DFT results

regular Si-Si bond with added H and OH near the interface of SiO2 on Si(001) (model 3), 1.6 Å into the Si from interface 1 by HISS (remark: one site in one model; a lower structure may be missing; its rebonding leaves an atom further out short of a bond; its depth differs with its charge; not checked against measurements) => binding energy (positive if bound) relative to a free H atom and a free OH radical (charge +1 before and after) 6.26 eV
regular Si-Si bond with added H and OH near the interface of Si4O5N2 on Si(001), 1.0 Å into the Si from interface 1 by r²SCAN (remark: one site in one model; a lower structure may be missing; not checked against measurements) => binding energy (positive if bound) relative to a free H atom and a free OH radical (charge 0 before and after) 6.06 eV, binding energy (positive if bound) relative to a free H atom and a free OH radical (Fermi level at the VBM of Si) 6.06 eV, binding energy (positive if bound) relative to a free H atom and a free OH radical (Fermi level at mid-gap of Si) 6.06 eV, binding energy (positive if bound) relative to a free H atom and a free OH radical (Fermi level at the CBM of Si) 6.06 eV